{"compound": "Hg₂SnGeP₄", "space_group": "I4̄", "system": "fixed Hg₂SnGeAs₄ cell", "method": "DFT-PBEsol", "remark": "without LO-TO splitting", "ω_max(Γ) [cm⁻¹]": 297}
{"compound": "CaLaPd", "space_group": "I4mm", "method": "DFT-PBEsol", "cell volume per atom [A^3/atom]": 28.3}
{"compound": "ZrTiN₂", "space_group": "P4/mmm", "method": "hybrid DFT (HSE06)", "remark": "doubtful: it includes the strain energy of another functional's geometry", "enthalpy of formation [eV atom⁻¹]": -1.76}
{"compound": "Ti₃Cu₄Si₂", "space_group": "P6̄2m", "method": "vdW-DF3-opt1", "average DOS within approximately ±0.2 eV of the Fermi level [states/eV per atom]": 0.475}
{"compound": "Li₃VTe₄", "space_group": "P4̄3m", "method": "LAK", "enthalpy of formation [eV atom⁻¹]": -0.69}
{"compound": "Y6AlGaN2", "space_group": "Fm-3m", "system": "+4.5% shear strain between [110] and [001]", "method": "DFT (r2SCAN)", "average nearest-neighbor distance [angstrom]": 2.563, "shortest Ga–neighbor distance in the first coordination shell [angstrom]": 3.308, "d_max from Ga to its first coordination shell [angstrom]": 3.415}
{"compound": "Mg₂Si₂P₃Bi", "space_group": "C2", "method": "DFT (LDA)", "calculated energy gap [eV]": 0.76}
{"compound": "IrSnS", "space_group": "P2₁/c", "method": "SevenNet-0+D3(BJ) (machine-learned potential)", "enthalpy of formation [eV atom⁻¹]": -0.56}